Computed values

Formula; Symmetry; Functional; Transition-state energy for H2O dissociation (MLIP energies and geometries) [eV]; Machine learning force field (MLFF) energy of nondissociative H2O adsorption at MLFF-relaxed geometries [eV]; Machine-learned force field (MLFF) energy of side-by-side H2O dissociation products at MLFF-optimized geometries [eV]
Pt5Au(101) surface; P4/mmm; PET-MAD; 0.20; -0.61; -0.11
PtAu(0001) surface; R-3m; PET-MAD; 0.61; -0.33; 0.55